Calculated properties

Crystal	Space group	System	Functional	Ionisation energy [eV]
ordered Mg0.5Zn0.5Br2	-	ultrathin sheet	PBEsol+D3(BJ)	7.18
(0 1 0)-oriented Ta2O5 surface	Cmmm, no. 65	13.0 Å film	BLYP	5.13